First-principles data

PBEsol run on SrIr2 in Fd-3m, Au substituting for Ir, 1 in 16 (remark: doubtful) finished: DOS within ~0.4 eV of E_F = 0.888 states/eV per atom
PBE+D3(BJ) run on VTaSnS6 in P312, two-dimensional crystal, number of layers: 2 (remark: doubtful: the cells may differ in a second way, such as a distortion that only some of them made, so their differences needn't come from the stated change) finished: average nearest-neighbour interatomic distance = 2.396 Å, thickness t measured between outermost atomic centres = 8.392 Å
PBEsol run on GaBSb2(11-20) slab in R3m, slab thickness = 6.0 Å finished: average nearest-neighbour interatomic distance = 2.233 Å, slab thickness between the outermost nuclei = 4.707 Å, minimum interatomic distance = 1.732 Å
rVV10 run on Pt2Sn2S3Se5 in Pm, two-dimensional crystal, number of layers: 2 finished: average nearest-neighbour interatomic distance = 2.545 Å, thickness t measured between outermost atomic centres = 9.157 Å, average spacing between neighboring layers = 5.780 Å